{"compound": "KRhSe2", "space_group": "R-3m", "method": "r2SCAN", "energy of formation [eV/atom]": -0.9}
{"compound": "Mg4LaAl3", "space_group": "P4/mmm", "system": "-3% biaxial strain in the (100) plane", "method": "HSE06", "calculated band gap [eV]": 0.0}
{"compound": "MgTiTe2", "space_group": "P63/mmc", "system": "on the lattice of MgZrTe2", "method": "PET-OMat-S (machine-learned potential)", "elastic constant C44 [GPa]": 29.83, "Poisson's ratio (Hill average)": 0.235, "longitudinal speed of sound in a polycrystal [km/s]": 3.854, "transverse speed of sound in a polycrystal [km/s]": 2.268, "elastic Debye temperature [K]": 254.9}
{"compound": "Cu2HgSnS2Se2", "space_group": "#5", "method": "PET-OMAD-S (machine-learned potential)", "bulk modulus [GPa]": 65}